* surface obtained from bare a-HfO2 by exchanging 5.0 O per nm² for 2 F apiece, reaction O(surface) + F2(g) → 2 F(surface) + 1/2 O2(g), lateral cell area of 1.20 nm²: HSE06//r²SCAN+rVV10 (remark: not checked against measurements; a rebuilt layer, which a real surface needn't reach; one patch of a glass that a learned potential made) average ΔE of reaction over the coverage range from zero to the present coverage -5.12 eV